Within HSE06 ΔSCF on r2SCAN+rVV10 geometries, a C atom (in C6H6N; bonded to H and 2 C; one of 5 alike) of the adsorbed product of the step OH* + aniline → NHPh* + H2O on hydroxylated MgO(111), with 13.1 bridging OH per nm² (coverage 1.09 per nm²) (remark: not checked against measurements; the product may have lower forms) is found to have a core-level C 1s binding-energy shift (relative to C bonded to H and 2 C in gaseous aniline, 1.39 and 1.40 Å from its heavy neighbours) of -2.82 eV.

A C atom (in C2H5; bonded to 2 H and C, and to Si of the surface) of reacted C2H4 (turned into C2H5 (with H from the slab, on Si)) on silicon (100) surface in the 2×1 reconstruction with one hydrogen atom bonded to each dimer atom (surface coverage 0.85 nm⁻²) was studied in r2SCAN ΔSCF on r2SCAN+rVV10 geometries (remark: not checked against measurements; other products may be lower), where its C 1s BE shift (reference: C attached to C and 2 H in C₂H₄ vapor) equals -2.06 eV, its C 1s chemical shift in the initial-state approximation, referenced to carbon bonded to 2 H and one C in the free C₂H₄ molecule equals 0.27 eV and its ΔBE_final-state(C 1s) vs. C bonded to 2 H and C in C₂H₄(g) equals -2.33 eV.